DFT results

When rhombohedral CoAg3 (R-3m, no. 166) is calculated with EAM (force field), the elastic constant C44 is 35.25 GPa, the Poisson's ratio (Hill average) is 0.343, the longitudinal speed of sound in a polycrystal is 4.165 km/s, the transverse speed of sound in a polycrystal is 2.036 km/s and the elastic Debye temperature is 272.1 K.

We ran SevenNet-l3i5 (machine-learned potential) on rhombohedral Co3PtGeSi3 (R3, no. 146) and found that its elastic constant C44 is 42.58 GPa.

We ran PET-OMAD-S (machine-learned potential) on rhombohedral BiTaS2 (R-3m, no. 166) and found that its elastic constant C44 is 16.76 GPa, its Poisson's ratio (Hill average) is 0.338, its longitudinal speed of sound in a polycrystal is 3.812 km/s, its transverse speed of sound in a polycrystal is 1.886 km/s and its elastic Debye temperature is 234.7 K.

We ran PET-MAD-S 1.6 (machine-learned potential) on trigonal YIn2N3 (P-3m1, no. 164) (on the lattice of YSc2N3) and found that its elastic constant C44 is 104.0 GPa, its Poisson's ratio (Hill average) is 0.284, its longitudinal speed of sound in a polycrystal is 6.997 km/s, its transverse speed of sound in a polycrystal is 3.842 km/s and its elastic Debye temperature is 551.0 K.